- IrPt2CuAl8 in C222, neutral Pt vacancy (next to 8 Al and 2 Ir), 36-atom cell: r2SCAN-L DOS within ~0.4 eV of EF 0.404 states/eV per atom
- Pd5AuIn4 in P4/mmm, neutral Pd vacancy (V_Pd) (next to 4 Au, 4 In and 6 Pd), 40-atom supercell: N12 DOS within ~0.4 eV of EF 0.344 states/eV per atom
- RuSn2 in I4/mcm: HSE06 DOS within ~0.4 eV of EF 0.462 states/eV per atom
- Ba2As in Pnma, Ge substituting for As, 1 in 8: OFR2 DOS within ~0.4 eV of EF 0.750 states/eV per atom
- CoAuAgSn2 in P3m1, neutral Co vacancy (V_Co), 30-atom supercell: r²SCAN (remark: doubtful) DOS within ~0.4 eV of EF 0.447 states/eV per atom, degree of spin polarisation around EF -10.93 %, total spin moment per cell 1.484 μ_B, maximum local spin moment 1.044 μ_B
- Mo3RuFe8 in P3m1, neutral Mo vacancy (V_Mo) (next to 12 Fe and 4 Mo), 36-atom supercell: PBEsol DOS within ~0.4 eV of EF 1.225 states/eV per atom, degree of spin polarisation around EF 8.31 %, total spin moment per cell 21.93 μ_B, maximum local spin moment 1.245 μ_B
- BaYB12 in P4/mmm, O on the B site (O_B) (site 1 of 3), 1/24 substitution: PBEsol DOS within ~0.4 eV of EF 0.076 states/eV per atom
- YbCu4Cd in F-43m, neutral Cd vacancy (V_Cd), 24-atom supercell: PBEsol (remark: doubtful) DOS within ~0.4 eV of EF 0.421 states/eV per atom
- ordered SrGa1.5Al0.5 in P-6m2, neutral Al vacancy (V_Al), 24-atom supercell: PBEsol DOS within ~0.4 eV of EF 0.516 states/eV per atom
- ZrNbCu2Si4 in P4mm, Ta on the Zr site (Ta_Zr), 1/4 substitution: HSE06 DOS within ~0.4 eV of EF 0.162 states/eV per atom
- Ti5Sn3 in P63/mcm: SCAN+rVV10 DOS within ~0.4 eV of EF 0.849 states/eV per atom
- ZrV4W in F-43m, neutral vanadium vacancy (Vac_V), 24-atom supercell: optB86b-vdW DOS within ~0.4 eV of EF 1.221 states/eV per atom
- MgScRh4 in F-43m, Li substituting for Mg, 1 in 4: PBEsol DOS within ~0.4 eV of EF 0.897 states/eV per atom
- LaRh6Ge4 in P-6m2: rev-vdW-DF2 DOS within ~0.4 eV of EF 0.423 states/eV per atom
- Ti6InBi in Pm-3, neutral Bi vacancy (V_Bi), 32-atom supercell: LDA DOS within ~0.4 eV of EF 1.599 states/eV per atom
- HfWN2 in P-6: BEEF-vdW DOS within ~0.4 eV of EF 0.175 states/eV per atom